When the reaction O-H* + Hf(NMe2)4 → O-Hf(NMe2)3* + HNMe2 (Hf(NMe2)4 = tetrakis(dimethylamido)hafnium) at a full inhibitor layer of benzenethiol (bound by PhSH + OH* → C6H5S* + H2O; 4.2 per nm²), less one molecule per cell, on amorphous HfO$_2$ surface bearing 6.7 OH groups per nm² (A = 1.19 nm² per cell) is calculated with ωB97M-V//r2SCAN+rVV10 (remark: not checked against measurements; a surface atom is drawn up, over an unknown barrier; from a constrained structure, not a true saddle; one patch of a glass that a learned potential made), the TS energy relative to separated reactants is 0.57 eV, the energy barrier with respect to the adsorbed state is 1.64 eV and the change in transition-state energy on inhibition, inhibited minus uninhibited, most favourable site on each surface is 2.70 eV.